First-principles data

Within LAK on r²SCAN geometries, an O atom (bonded to 2 In, 1 Ga and 1 Zn; 3.25 Å from the defect) at an O vacancy holding one H (charge +1; as H on metal; the missing O was bonded to 1 Ga and 3 Zn; nearest metals Zn at 1.8 Å, Zn at 1.9 Å, Zn at 2.6 Å, Ga at 3.0 Å and In at 3.4 Å) in amorphous-phase InGaZnO₄ (remark: such values missed their lab check; a learned potential made the glass) is found to have a C_Q(¹⁷O) of 2.19 MHz.